Simulation summary

Rb2Ba6Sb5HO [I4/mcm] / r2SCAN+rVV10 / volume 36.4 Å³/atom
TlPu(CO3)2 [C2/c] / r2SCAN / volume 14.4 Å³/atom
NpPd3K2S6 [Fmmm] / r2SCAN / volume 24.1 Å³/atom
Sc2CoAl4Ge2 [I4/mmm] / r2SCAN / volume 16.8 Å³/atom